Simulation summary

Calculations on a chlorine atom occupying a sulfur lattice site in Y₂SrS₄ [Cmcm] (4c (0, 0.45, 0.25)) with r²SCAN+rVV10 with HSE06 band edges yield a (0/1+) CTL above the VBM of 2.22 eV and a (0/1+) CTL below the CBM of 0.02 eV.

Calculations on the (101) face of tetragonal spinel Cr₂CuO₄ (top layer Cu, then 2 O, from the bulk band edges) with hybrid DFT (HSE06) yield a conduction band minimum below the vacuum level of 6.0 eV.

Calculations on a neutral S vacancy in Ta2S [Pbcm] (site 8e at 0.41 0.73 0.6, S-rich) with DFT (r2SCAN) yield a formation energy of 3.2 eV.

Calculations on Mg vacancy in Mg4Nb2O9 [P-3c1] (site 4d at 1/3 2/3 0.02) with r²SCAN with HSE06 band edges yield a number of unpaired electrons (q = +4) of 0.00, a number of unpaired electrons (q = +2) of 0.00, a number of unpaired electrons (q = +1) of 1, a number of unpaired electrons (q = 0) of 0.00, a number of unpaired electrons (q = -1) of 1 and a number of unpaired electrons (q = -2) of 0.00.

Calculations on a random alloy of Ru0.5Fe0.5Si [Pm-3m] with DFT (r2SCAN) yield a ΔE_mix of 50.7 meV atom⁻¹, an interaction parameter Ω of 0.406 eV per shared site, a crystal density of 7.79 g cm⁻³ and a relative volume deviation from Vegard's law of 1.3 %.

With PBE0, we obtain for Si on Hf's site next to interstitial F in monoclinic HfO2 [P21/c] (remark: Si_Hf–F_i(+2) can rearrange into a lower defect; Si_Hf–F_i can rearrange into a lower defect; the host may rearrange around Si_Hf–F_i(+2); F_i(+1) can rearrange into a lower defect; F_i can rearrange into a lower defect) a binding energy (Si(Hf)¹⁺ + Fᵢ¹⁺ → (Si(Hf)-Fᵢ)²⁺, energy released on pairing) of 0.32 eV.

With hybrid DFT (HSE06), we obtain for a complex of a germanium atom occupying a lanthanum lattice site and a lanthanum vacancy defect in hexagonal La₂O₃ [P3̄m1] (remark: the host may rearrange around Ge_La–v_La(0); Ge_La–v_La can rearrange into a lower defect) a (2-/0) CTL above the VBM of 1.34 eV and a (2-/0) CTL below the CBM of 3.96 eV.

With r²SCAN with HSE06 band edges, we obtain for Mg on Bi's site in Bi2O2(SeO4) [Ccce] (in equilibrium with the phases into which the crystal would decompose) an energy of defect formation with the Fermi level at the gap centre of 1.28 eV.

Calculations on the (011) face of Cr₃B₄ [Immm] (top layer Cr, then Cr and B and, on the other side, top layer Cr, then B) with DFT (r2SCAN) yield an average surface energy of 3.31 J/m^2 and a mean tensile surface stress averaged over in-plane directions of -0.2 N/m.

Calculations on a copper atom occupying a tin lattice site in tetragonal rutile SnO₂ with r²SCAN with HSE06 band edges yield a number of unpaired electrons (q = +1) of 0.00, a number of unpaired electrons (q = 0) of 1 and a number of unpaired electrons (q = -1) of 2.

Calculations on the (103) surface of BaAg2Sn2 [I4/mmm] (ending in Ag over Sn) with DFT (r2SCAN) yield an isotropic part of the surface stress tensor (positive for tension) of -0.3 N/m.

With hybrid DFT (HSE06), we obtain for a carbon atom occupying a phosphorus lattice site in Ca₅P₈ [C2/m] (Wyckoff position 4i (0.45, 0, 0.34)) (remark: further charges may be stable) a (1-/1+) CTL above the VBM of 0.84 eV and a (1-/1+) CTL below the CBM of 1.04 eV.

Calculations on the (100) face of Sc₅As₂Se [Pnma] (top layer 2 Sc, then Se) with DFT (r2SCAN) yield a WF of 3.5 eV.

Calculations on the (001) face of Ga₂Se₅ [C2/m] (top layer a half-occupied layer of Se, then Se and GaSe, from the bulk band edges) with r²SCAN+rVV10 yield a conduction band minimum below the vacuum level of 4.2 eV.

Calculations on the (110) face of ordered In₀.₂₅Ga₀.₇₅Sb [P4̄3m] (top layer InGaSb₂, then Ga₂Sb₂, from the bulk band edges) with hybrid DFT (HSE06) yield a valence band maximum below the vacuum level of 4.8 eV.

Calculations on an aluminum atom occupying a silicon lattice site in okayamalite (Ca₂SiB₂O₇) with r²SCAN with HSE06 band edges (remark: further charges may be stable) yield a (1-/0) CTL above the VBM of 1.31 eV and a (1-/0) CTL below the CBM of 6.41 eV.